DFT results

## Na(110) on top of WS2(0001)
r²SCAN+rVV10 results
shortest interfacial contact distance: 2.77 Å
dipole-induced potential shift at the interface: -1.41 eV

## Rh(110) on top of Ga2AsP(100) [zincblende (110)]
r²SCAN+rVV10 results
shortest interfacial contact distance: 2.30 Å
dipole-induced potential shift at the interface: -0.0692 eV

## Ag(111) on top of MgTe(11-20), fit 2
r²SCAN+rVV10 results
shortest interfacial contact distance: 2.70 Å
dipole-induced potential shift at the interface: -0.00953 eV

## CrO2(100) on top of AgAlTe2(110)
r²SCAN+rVV10 results
shortest interfacial contact distance: 1.73 Å
dipole-induced potential shift at the interface: 0.765 eV

## F-43m ZnTe(110) on P41212 SiO2(100)
r²SCAN+rVV10 results
shortest interfacial contact distance: 1.83 Å

## Fd-3m C(111) on P42/mnm MnO2(101)
r²SCAN+rVV10 results
shortest interfacial contact distance: 1.40 Å

## Ag(100) on top of Sn2S3(001)
r²SCAN+rVV10 results
shortest interfacial contact distance: 2.43 Å
dipole-induced potential shift at the interface: -0.404 eV

## PaN(111) on top of NaRhO2(0001)
r²SCAN+rVV10 results
shortest interfacial contact distance: 2.46 Å
dipole-induced potential shift at the interface: 2.26 eV